tetragonal BaRh₂GeP in I4mm; DFT-r2SCAN; mean Bader basin volume (Ba) 26.5 Å³; mean Bader basin volume (Rh) 18.3 Å³; mean Bader basin volume (Ge) 21.6 Å³; mean Bader basin volume (P) 19.6 Å³
monoclinic PbLu₂Te₄ in P2/m; r2SCAN+rVV10; mean Bader basin volume (Pb) 26.5 Å³; mean Bader basin volume (Lu) 15.9 Å³; mean Bader basin volume (Te) 44.7 Å³
monoclinic Ba₈RhPt₂ in C2/m; r2SCAN+rVV10; mean Bader basin volume (Ba) 48.1 Å³; mean Bader basin volume (Rh) 40.4 Å³; mean Bader basin volume (Pt) 43.3 Å³
CuMnFeS4 in P4122; DFT-r2SCAN; mean Bader basin volume (Cu) 13.3 Å³; mean Bader basin volume (Mn) 9.2 Å³; mean Bader basin volume (Fe) 9.8 Å³; mean Bader basin volume (S) 21.8 Å³
tetragonal BaAuZn₂P in I4mm; DFT-r2SCAN; mean Bader basin volume (Ba) 24.7 Å³; mean Bader basin volume (Au) 26.1 Å³; mean Bader basin volume (Zn) 15.5 Å³; mean Bader basin volume (P) 24.8 Å³
monoclinic RbC₃O₃ in C2/m; DFT-r2SCAN; mean Bader basin volume (Rb) 25.8 Å³; mean Bader basin volume (C) 7.1 Å³; mean Bader basin volume (O) 16.9 Å³
Mg3PtAl3Sn2 in P-62m; DFT-r2SCAN; mean Bader basin volume (Mg) 6.8 Å³; mean Bader basin volume (Pt) 41.3 Å³; mean Bader basin volume (Al) 10.8 Å³; mean Bader basin volume (Sn) 42.5 Å³
orthorhombic BiO(NO₃) in Pcca; r2SCAN+rVV10; mean Bader basin volume (Bi) 17.0 Å³; mean Bader basin volume (N) 5.3 Å³; mean Bader basin volume (O) 12.7 Å³
MnThSe3 in Cmcm; DFT-r2SCAN; mean Bader basin volume (Mn) 12.6 Å³; mean Bader basin volume (Th) 21.3 Å³; mean Bader basin volume (Se) 28.9 Å³
C13H11Cl2N2Sb in P21/m; r2SCAN+rVV10; mean Bader basin volume (N) 13.0 Å³; mean Bader basin volume (H) 6.4 Å³; mean Bader basin volume (C) 10.5 Å³; mean Bader basin volume (Sb) 21.0 Å³; mean Bader basin volume (Cl) 33.4 Å³
orthorhombic BaCaAuSi₃ in Fmmm; DFT-r2SCAN; mean Bader basin volume (Ba) 25.6 Å³; mean Bader basin volume (Ca) 15.5 Å³; mean Bader basin volume (Au) 31.3 Å³; mean Bader basin volume (Si) 23.8 Å³
tetragonal RbBa₂BiO in P4/mmm; r2SCAN+rVV10; mean Bader basin volume (Rb) 25.4 Å³; mean Bader basin volume (Ba) 29.1 Å³; mean Bader basin volume (Bi) 59.7 Å³; mean Bader basin volume (O) 17.2 Å³
cubic TiCu₄Au in F4̄3m; DFT-r2SCAN; mean Bader basin volume (Ti) 10.4 Å³; mean Bader basin volume (Cu) 11.9 Å³; mean Bader basin volume (Au) 20.2 Å³
triclinic C₂H₁₅MgNO₁₁S in P1̄; r2SCAN+rVV10; mean Bader basin volume (N) 11.9 Å³; mean Bader basin volume (H) 2.4 Å³; mean Bader basin volume (Mg) 4.6 Å³; mean Bader basin volume (C) 6.3 Å³; mean Bader basin volume (O) 16.8 Å³; mean Bader basin volume (S) 3.5 Å³
cubic Sc₁₂Co₆Zn in Im3̄; DFT-r2SCAN; mean Bader basin volume (Sc) 13.9 Å³; mean Bader basin volume (Co) 23.8 Å³; mean Bader basin volume (Zn) 36.3 Å³
orthorhombic Ti₆MoFe₅ in Immm; DFT-r2SCAN; mean Bader basin volume (Ti) 10.1 Å³; mean Bader basin volume (Mo) 19.7 Å³; mean Bader basin volume (Fe) 16.8 Å³